Simulation summary

CHF3 adsorbed on OH-terminated amorphous Al2O3 (7.2 OH nm⁻²), coverage 0.90 per nm², intact | rev-vdW-DF2//r²SCAN+rVV10 (remark: not checked against measurements; one small patch, and a learned potential made the glass; the surface is metastable, as it has a lower form) | adsorption energy (negative if bound) -0.40 eV
α-quartz silicon dioxide (space group P3221), defect pair of a vacant O site and the H interstitial, charge -1, C1 symmetry, local vibrational mode: the highest of 2, mainly a stretch of Si-H | r²SCAN (remark: the neighbours' giving way would lower it by roughly 1%) | anharmonic fundamental wavenumber (along this mode alone) 1929 cm-1 | anharmonic first-overtone wavenumber 3812 cm-1 | anharmonic fundamental wavenumber (with D in place of H) 1395 cm-1 | anharmonic H/D wavenumber ratio 1.382 | anharmonic change of the wavenumber (from the harmonic one) -2.6 %
aluminum substituted for nickel at the coincidence-site-lattice (CSL) interface of NiAl(110) and Ru(0001), one antisite atom per 0.93 nm², matched at 8:15 surface cells, rotated by 30°, Ru strained by -0.2% and -2.2% | RPBE (remark: the same calculation in r2SCAN missed its lab check; an idealized interface, with no sites tried inside the Ru; the conductor would break within itself first) | Rice-Wang change in the work of separation per antisite atom (negative if embrittling) (antisite atom on the Ru fracture surface) 0.54 eV
a-InGaZnO (In:Ga:Zn = 3:1:1), O atom (neighbours Zn at 1.99 Å (which has 4 O), In at 2.14 Å (6 O), In at 2.23 Å (6 O), In at 2.35 Å (6 O)), defect-free, quenched sample 2 | HSE06 ΔSCF on r²SCAN geometries (remark: not checked against measurements; a learned potential made the glass) | core-level O 1s binding-energy shift (relative to its element's mean in the defect-free film) -0.48 eV
unsupported 6-cation-layer ZrO2 (001) slab cleaved from the monoclinic P21/c phase, at +3% biaxial strain, bare | r²SCAN+rVV10 (remark: not checked against measurements; the k-mesh can miss a band edge) | ionisation energy (mean of both faces) 7.13 eV | electron affinity (mean of both faces) 3.14 eV | theoretical band gap (counting any surface states) 3.99 eV
amorphous-phase InGaZnO4, Zn atom (bonded to 5 O; 2.93 Å from the defect) at an O vacancy (charge 0; the missing O was bonded to 1 In and 2 Ga; nearest metals Ga at 1.6 Å, Ga at 1.8 Å, In at 2.3 Å, Zn at 2.9 Å and Zn at 3.0 Å) | HSE06 on r²SCAN geometries (remark: such values missed their lab check; a learned potential made the glass) | quadrupole coupling C_Q of ⁶⁷Zn -15.4 MHz
bcc W(100) roughened by 0.75 monolayer of its own atoms on random lattice sites, mean of 2 samples, 161 Å² surface cell | r²SCAN (remark: not checked against measurements; the bare face reconstructs in this cell) | fraction of reflected electrons that keep their in-plane wavevector 0.38 | fraction of electrons reflected into another band 0.38
Mo(110) with its terrace covered by 3.6 Cl per nm², etch step *MoCl2 + *Cl → MoCl3(g) (the Mo is an adatom, and takes Cl from the terrace), 1.12 nm² cell | RPBE//r²SCAN+rVV10 (remark: not checked against measurements; other bonds change too) | reaction energy (to the adsorbed products, before desorption) 1.25 eV
ZB indium(III) phosphide, diffusion of interstitial Si, path: the lowest for long-range travel, charge +2 | r²SCAN (remark: a rival form or path lies close; this method missed its lab check) | migration barrier at a hydrostatic volume change of -1.5% 1.323 eV | migration barrier at a hydrostatic volume change of +1.5% 1.214 eV | migration barrier at -2% biaxial strain in the (001) plane in the most favourable orientation 1.230 eV | migration barrier at +2% biaxial strain in the (001) plane in the most favourable orientation 1.137 eV | migration barrier at -1% strain under uniaxial stress along [110] in the most favourable orientation 1.199 eV | migration barrier at +1% strain under uniaxial stress along [110] in the most favourable orientation 1.199 eV
gaseous NiO2, name: nickel dioxide | PBE0-D3(BJ)//ωB97X-D3(BJ) (remark: a ground state's spin is unsure) | adiabatic ionization energy 10.63 eV
AlMe2Cl adsorbed on β-Si3N4(0001) with 6.0 OH and 6.0 NH per nm², coverage 0.67 per nm², intact | r²SCAN+rVV10 (remark: the surface is metastable, as it has a lower form; a bond of the surface opens) | shortest bond from adsorbate Al to surface O 1.82 Å | shortest hydrogen bond (O-H···Cl, from the surface's H to the acceptor) 2.27 Å | largest change in Al-Cl bond length on adsorption 0.160 Å | largest change in Al-C bond length on adsorption 0.019 Å
HfO2 (space group P42/nmc), C on Hf's site | DD-RSH-CAM (remark: this charge state isn't settled) | distance from the C atom to its nearest neighbour, O (charge -2) 1.32 Å | displacement of the C atom from the lattice site (charge -2) 0.73 Å | distance from the C atom to its nearest neighbour, O (charge -3) 1.44 Å | displacement of the C atom from the lattice site (charge -3) 0.75 Å
C dangling bond (backed by three Si) with added NH2 near the interface of SiO2 on the polar faces of 4H-SiC, 0.9 Å into the 4H-SiC from interface 2, the C face, (000-1), of 4H-SiC against SiO2 | TASK (remark: one site in one model; shallow levels aren't counted; a lower structure may be missing) | stable charge with the Fermi level at the VBM of 4H-SiC 1 e | stable charge with the Fermi level at the CBM of 4H-SiC 0.00 e
gaseous FCN, name: cyanogen fluoride | ωB97M-V//ωB97X-D3(BJ) | N 2p share of the extra electron's orbital in the relaxed anion 30 % | C 2s share of the extra electron's orbital in the relaxed anion 24 % | F 2p share of the extra electron's orbital in the relaxed anion 18 % | C 2p share of the extra electron's orbital in the relaxed anion 18 % | share of the extra electron's orbital in the relaxed anion that lies outside the free atoms' occupied shells 8 % | root-mean-square radius of the extra electron's orbital in the relaxed anion 1.6 Å
Nb on Zr's site in free-standing monolayer 1T-ZrSe2 | HSE06 (remark: such sites, shapes and spins missed their lab check) | net spin moment (charge +1) 0.0 μB | net spin moment (charge 0) 1 μB | distance from the Nb atom to its nearest neighbour, Se (charge 0) 2.59 Å | Bader charge of the Nb atom (charge 0) 1.74 e | net spin moment (charge -1) 2 μB | distance from the Nb atom to its nearest neighbour, Se (charge -1) 2.66 Å
the reaction NH3* → NH2* + H* on Rh(111) precovered with 1.9 acac per nm², 1.57 nm² cell, acac: acetylacetonate | rev-vdW-DF2 (remark: this method missed its lab check on clean surfaces' barriers) | activation barrier from the adsorbed reactant 1.48 eV | reverse activation barrier from the separately adsorbed products 1.16 eV
gaseous SiFBr3, name: tribromofluorosilane | ωB97M-V//ωB97X-D3(BJ) | change in the cation's energy on relaxing from the neutral's geometry -0.46 eV
polar orthorhombic (Pca21) HfO2 with Ca on 3.12% of the cation sites and compensating vacancies on 1.56% of the O sites, (001) film at +3% biaxial strain, one quasi-random Hf31CaO63 cell, single domain, axis 1 the long one and 3 along the polarization as counted from fluorite | PBEsol (remark: not checked against measurements) | piezoelectric constant d33,f of a clamped film (along its normal) -9.06 pm/V
elemental silicon-I, Be interstitial, net spin 0 μB at charge +2 and 1 μB at charge +1 | HSE06 (remark: such energies were too low in their lab check) | vertical emission energy if radiative (electron capture at charge +2) 0.70 eV | vertical photoionization energy (electron release from charge +1) 0.86 eV | vertical emission energy if radiative (hole capture at charge +1) 0.28 eV | vertical photoionization energy (hole release from charge +2) 0.44 eV
tetragonal lead titanium oxide, Na atom occupying a Pb lattice site, with the pure elements as reservoirs | r²SCAN with HSE06 band edges (remark: not checked against measurements) | formation energy with Fermi level in mid gap -1.16 eV | most stable charge with Fermi level in mid gap -1 e
bare Cu(111) versus amorphous Si3N4 with 4.3 F and 4.3 NH per nm², initial uptake of (cyclopentadienyl)tris(dimethylamido)hafnium with no inhibitor, precursor at 10 Pa | transition-state theory on rev-vdW-DF2//r²SCAN+rVV10 (no better than guessing on published processes) (remark: this method missed its lab check on sticking probabilities; first steps on ideal surfaces, not a film's selectivity; one patch of a glass that a learned potential made; the limits are for a further step that takes 1 s or no time; the slab has a lower form; this approach missed its lab check on selectivity; uptake on Cu(111) may be too high; uptake on fluorinated Si3N4 may be too low) | lower limit of log10 of the uptake rate on Cu(111) over that on fluorinated Si3N4 (150 °C) 2.3 | lower limit of log10 of the uptake rate on Cu(111) over that on fluorinated Si3N4 (250 °C) 2.5 | lower limit of log10 of the uptake rate on Cu(111) over that on fluorinated Si3N4 (350 °C) 2.7 | upper limit of log10 of the uptake rate on Cu(111) over that on fluorinated Si3N4 (150 °C) 6.1 | upper limit of log10 of the uptake rate on Cu(111) over that on fluorinated Si3N4 (250 °C) 5.5 | upper limit of log10 of the uptake rate on Cu(111) over that on fluorinated Si3N4 (350 °C) 5.2
surface reaction CH3OH_ads → CH3O_ads + H_ads on CoSi(100), Co/Si termination | r²SCAN+rVV10//rev-vdW-DF2 (remark: the same calculation in rev-vdW-DF2 missed its lab check; the slab's lower magnetic state isn't used) | activation barrier from the adsorbed reactant 0.86 eV | energy of the transition state relative to the gas-phase reactant -0.14 eV
isolated neutral B–Ar atom pair, lowest electronic state found, positive if the Ar end is positive | scalar-relativistic r²SCAN | dipole moment (0.7 Å apart) -0.85 D | dipole moment (0.8 Å apart) 3.75 D | dipole moment (0.9 Å apart) 4.08 D | dipole moment (1 Å apart) 4.49 D | dipole moment (1.1 Å apart) 4.88 D | dipole moment (1.2 Å apart) 5.17 D
electron-attachment-induced cleavage of vapor-phase TaO2Br into neutral TaO2 and the atomic bromine anion | ωB97M-V//ωB97X-D3(BJ) (remark: not checked against measurements) | thermochemical threshold energy at 0 K 0.70 eV